Task: estimate the r²SCAN result for a Ga atom (bonded to 4 O; 3.61 Å from the defect) at interstitial H (charge -1; as H on metal; nearest metals In at 1.8 Å, Ga at 2.8 Å, In at 3.1 Å, In at 3.1 Å and Zn at 3.2 Å) in amorphous InGaZnO4 with a low mass density of 4.75 g cm⁻³ (remark: such values missed their lab check; a learned potential made the glass; usually not the lowest form at this charge).
Answer: ⁷¹Ga QCC (C_Q) 4.5 MHz and quadrupole asymmetry parameter η 0.81